Computed values

| Formula | Method | Remark | Result |
|---|---|---|---|
| dissociation of adsorbed cyclo[CH2CH2CH2CHCH] into cyclo[CH2CH2CHCHCH]* and H* on Ru(10-15) | harmonic transition-state theory on rev-vdW-DF2 | this method missed its lab check on barriers | decadic logarithm of the forward rate coefficient in s⁻¹ at 200 °C 12.4; decadic logarithm of the forward rate coefficient in s⁻¹ at 300 °C 12.6; decadic logarithm of the forward rate coefficient in s⁻¹ at 400 °C 12.7; log10 of the reverse rate coefficient in s⁻¹ per surface site at 300 °C, for unit coverages of the reacting species 7.2; log10 of the reactive sticking coefficient at 300 °C 0.0 |
| reaction MoCp2* + O* → Mo(Cp)* + cyclo[CH(O)CHCHCHCH]* on Mo(321) | harmonic transition-state theory on optB88-vdW//rev-vdW-DF2 | the same calculation in rev-vdW-DF2 missed its lab check on barriers; the barrier may be far too high, as the path may not begin at the reactant's lowest pose; only an estimate, as no saddle converged | log10 of the forward rate constant in s⁻¹ at 200 °C, per site at unit coverages -14.6; log10 of the forward rate constant in s⁻¹ at 300 °C, per site at unit coverages -9.6; log10 of the forward rate constant in s⁻¹ at 400 °C, per site at unit coverages -6.1; log10 of the reverse rate coefficient in s⁻¹ per surface site at 300 °C, for unit coverages of the reacting species 3.5 |